When Cd$_{3}$ZnTe$_{4}$ [#8] is calculated with PBEsol, the conduction-band effective mass is 0.06 m₀. When germanium(II) selenide (GeSe) [#186] is calculated with LDA, the ΔE relative to the B1 phase is 181.0 meV atom⁻¹. We ran r2SCAN+D3(BJ) on WMo$_{3}$S$_{6}$Se$_{2}$ [#6] (-0.5% uniaxial strain along [010]) and found that its m$_{h}$* (harmonic average over directions) is 0.766 m₀, its ΔE vs. the undeformed cell is 0.348 meV atom⁻¹ and its uniaxial stress (tension positive) is -1.081 GPa. We ran PBE on an atomically thin sheet of molybdenum(IV) sulfide (MoS$_{2}$) (+3% biaxial strain in its plane) and found that its conduction band minimum below the vacuum level is 4.74 eV.